Simulation summary

CuInP2S6-type monolayer of CuBiP2Se6 in its polar form, the polar form is taken with its dipole pointing up, in an applied vertical field D/ε0, positive upward, atoms held fixed, steps are vacuum above minus below, without the applied field's own drop by HSE06 on r²SCAN+rVV10 geometries (remark: not checked against measurements) → potential step at an applied field of -2 V/nm -827.7 mV, potential step at an applied field of 0 V/nm 288.4 mV, potential step at an applied field of 2 V/nm 1404.4 mV